1. individual Ru adatom on Cu(111) at +3% (tensile) in-plane biaxial strain: r2SCAN+rVV10 (remark: this method missed its lab check on metal adatoms) adsorption energy from the free atom (negative if bound) -3.450 eV
2. single Si atom adsorbed on Ru(0001): PBEsol (remark: not checked against measurements) adsorption energy from the free atom (negative if bound) -6.010 eV
3. a single Cu adatom on W(110) with Pb in a quarter of its top layer: RPBE (remark: the same calculation in r2SCAN+rVV10 missed its lab check on metal adatoms; the added element's arrangement is assumed) adsorption energy from the free atom (negative if bound) -2.769 eV